DFT results

r2SCAN+rVV10 run on bare GaAs(110), surface As atom (bonded to 3 Ga, and to Si of the adsorbate; 0.4 Å below the adsorbate-free surface's top heavy atom) beside reacted SiHCl3 (split into Cl2HSi (on As) and Cl (on Ga)), coverage 0.74 per nm² (remark: other products may be lower) finished: shortest bond length As-Ga = 2.45 Å, longest bond length As-Ga = 2.56 Å, bond length As-Si (to the adsorbate) = 2.32 Å